- methylated amorphous SiO2 (a model of SiOCH), with 2.8 Si-CH3 and 1.4 OH per nm², bis(2,4-dimethylpentadienyl)ruthenium adsorbed on a full inhibitor layer of acetic acid (bound by AcOH + OH* → C2H3O2* + H2O; 0.7 per nm²), 1.45 nm² cell, gas at 10 Pa: transition-state theory on optB88-vdW//r²SCAN+rVV10 (remark: not checked against measurements; one patch of a glass that a learned potential made; the slab may have a lower form; with estimated vibrations) log10 of the equilibrium fractional coverage by the intact molecule, ignoring reactions (250 °C) -7.8
- amorphous Si3N4 with 4.3 NH2 and 4.3 NH per 100 Å² of surface, tricarbonyl(trimethylenemethane)ruthenium adsorbed on a full inhibitor layer of butanoic acid (bound by nPrCOOH + NH2* → C4H7O2* + NH3; 4.3 per nm²), A = 1.16 nm², P = 10 Pa: transition-state theory on rev-vdW-DF2//r²SCAN+rVV10 (remark: not checked against measurements; one patch of a glass that a learned potential made; the slab has a lower form; with estimated vibrations) log10 of the equilibrium fractional coverage by the intact molecule, ignoring reactions (250 °C) -9.6
- a-Al2O3 (7.2 OH/nm²), MoCl5 adsorbed on a full inhibitor layer of trichloro(propyl)silane (bound by Si(nPr)Cl3 + H* → SiC3H7Cl2* + HCl; 2.7 per nm²), A = 1.11 nm², P = 10 Pa: transition-state theory on r²SCAN+rVV10 (remark: not checked against measurements; one patch of a glass that a learned potential made; the slab has a lower form; with estimated vibrations) log10 of the equilibrium fractional coverage by the intact molecule, ignoring reactions (400 °C) -7.3
- bare W(110), bis(tert-butylimido)bis(dimethylamido)molybdenum adsorbed, 1.48 nm² cell, gas at 10 Pa: transition-state theory on optB88-vdW//r²SCAN+rVV10 (remark: not checked against measurements) log10 of the equilibrium fractional coverage by the intact molecule, ignoring reactions (250 °C) 0.0
- bare Ru(0001) surface, isopropoxodimethylaluminium adsorbed on a full inhibitor layer of aniline (bound by aniline → C6H6N* + ½ H2; 1.9 per nm²), less one molecule per cell,, A = 1.57 nm², P = 10 Pa: transition-state theory on rev-vdW-DF2//r²SCAN+rVV10 (remark: not checked against measurements; with estimated vibrations) log10 of the equilibrium fractional coverage by the intact molecule, ignoring reactions (250 °C) 0.0